At the level of a mean-field microkinetic model on RPBE//rev-vdW-DF2 (worse than guessing on published processes), thermal ALD of TiSi2 on Si/Ti-terminated C54-TiSi2(131) (axes a < b < c) from TiI4, then SiH3CH3 (doses: 10 Pa for 2 s then 100 Pa for 10 s, with 5 s purges) (remark: this model missed its lab check; saturation is unsure, as dense layers rebuild the surface; no growth of TiSi2, with solid C favoured; that may be false, as this functional puts deposition too far uphill) shows a net number of Si atoms deposited per unit area per cycle at 100 °C of 0.00 atoms/nm², a net number of Ti atoms deposited per unit area per cycle at 100 °C of 0.00 atoms/nm², a net number of Si atoms deposited per unit area per cycle at 300 °C of 0.00 atoms/nm² and a net number of Ti atoms deposited per unit area per cycle at 300 °C of 0.00 atoms/nm².